First-principles data

| Compound | Symmetry | Method | Result |
|---|---|---|---|
| Sr₃Bi₅ | Fdd2 | r²SCAN+rVV10 | avg. Bader vol. (Sr) 22.1 Å^3; avg. Bader vol. (Bi) 43.6 Å^3 |
| CuNBr | P2₁/c | r²SCAN+rVV10 | mh* (DOS) 4.1 mₑ; valence band effective density of states Nv at 300 K 2.1e+20 cm⁻³; energy separation between the two highest valence bands 0.17 eV |
| Ra₃MnNb₂O₉ | P3̄m1 | HSE06 hybrid DFT | calculated VBM–CBM gap 3.35 eV |
| Zr₃Nb₂Sn₃ | P6₃/mcm | r2SCAN meta-GGA | density of electronic states at εF 0.66 per eV per atom |
| PdInBi₃ | C2/m | r²SCAN+rVV10 | reflectivity at 450 nm 67 %; reflectivity at 550 nm 69 %; reflectivity at 633 nm 69 %; reflectivity at 650 nm 69 % |
| Cr₂MnCo | F4̄3m | r2SCAN meta-GGA | bare Drude plasma energy 2.08 eV; lowest plasmon energy ħω_pl 9.22 eV; solar absorptance at zero transmittance 45 %; luminous transmittance of a 10 nm thick film 14 %; mean imaginary part of the interband dielectric function from 800 to 2500 nm 26 |
| T-La₂CuO₄ | I4/mmm | HSE06 hybrid DFT | calculated VBM–CBM gap 2.77 eV |
| Ta₆RhPt₅ | Immm | r2SCAN meta-GGA | mean net atomic charge of Ta from Bader analysis 1.16 e; mean net atomic charge of Rh from Bader analysis -0.82 e; mean net atomic charge of Pt from Bader analysis -1.22 e |